{"formula": "KRbSiSeS2", "sg": "C2/m", "xc": "r2SCAN+rVV10 shifted to the HSE06 gap", "direct optical absorption onset E_onset at 1 μm⁻¹ [eV]": 4.12, "computed absorption onset energy minus bandgap [eV]": 0.60, "direct optical absorption onset E_onset at 10 μm⁻¹ [eV]": 4.68, "direct optical absorption coefficient α at λ = 589 nm [per μm]": 0.00, "ideal solar conversion efficiency of a 0.5 micron thick PV cell without phonon-assisted absorption [%]": 0.1}
{"formula": "meyerhofferite (CaB3O3(OH)5·H2O)", "xc": "r2SCAN+rVV10 shifted to the HSE06 gap", "direct optical absorption onset E_onset at 1 μm⁻¹ [eV]": 7.99, "computed absorption onset energy minus bandgap [eV]": 0.41, "direct optical absorption onset E_onset at 10 μm⁻¹ [eV]": 9.03, "direct optical absorption coefficient α at λ = 589 nm [per μm]": 0.00, "ideal solar conversion efficiency of a 0.5 micron thick PV cell without phonon-assisted absorption [%]": 0.0}